With transition-state theory on ωB97M-V//r²SCAN+rVV10, we obtain for hexanethiol adsorbed on methyl-terminated amorphous SiO2 with residual OH (2.8 Si-CH3 and 1.4 OH per nm²), a model of SiOCH (1.45 nm² supercell) (remark: not checked against measurements; one patch of a glass that a learned potential made; the slab may have a lower form) an activation energy of non-dissociative desorption at 250 °C (Arrhenius) of 0.81 eV, a decadic logarithm of the molecular desorption rate constant in s⁻¹ at 150 °C of 8.1, a decadic logarithm of the molecular desorption rate constant in s⁻¹ at 250 °C of 9.9, a decadic logarithm of the molecular desorption rate constant in s⁻¹ at 350 °C of 11.2 and a decadic logarithm of the molecular desorption rate constant in s⁻¹ at 450 °C of 12.0.
With transition-state theory on rev-vdW-DF2//r²SCAN+rVV10, we obtain for methoxo(methyl)bis(methylcyclopentadienyl)hafnium adsorbed on a full inhibitor layer of acetic acid (bound by AcOH + NH2* → C2H3O2* + NH3; 4.3 per nm²), less one molecule per cell, on amorphous Si3N4 surface with 4.3 NH2 nm⁻² and 4.3 NH nm⁻² (1.16 nm² supercell) (remark: not checked against measurements; one patch of a glass that a learned potential made; the slab has a lower form; with estimated vibrations) an activation energy of non-dissociative desorption at 250 °C (Arrhenius) of 0.84 eV, a decadic logarithm of the molecular desorption rate constant in s⁻¹ at 150 °C of 8.8, a decadic logarithm of the molecular desorption rate constant in s⁻¹ at 250 °C of 10.7 and a decadic logarithm of the molecular desorption rate constant in s⁻¹ at 350 °C of 12.0.
Calculations on tetrakis(tert-butoxo)hafnium adsorbed on a full inhibitor layer of acetylacetone (enol) (bound by Hacac → C5H7O2* + ½ H2; 2.5 per nm²), less one molecule per cell, on bare ruthenium(0001) (1.57 nm² supercell) with transition-state theory on optB88-vdW//r²SCAN+rVV10 (remark: not checked against measurements; with estimated vibrations) yield an activation energy of non-dissociative desorption at 250 °C (Arrhenius) of 1.41 eV, a decadic logarithm of the molecular desorption rate constant in s⁻¹ at 150 °C of 4.0, a decadic logarithm of the molecular desorption rate constant in s⁻¹ at 250 °C of 7.2 and a decadic logarithm of the molecular desorption rate constant in s⁻¹ at 350 °C of 9.4.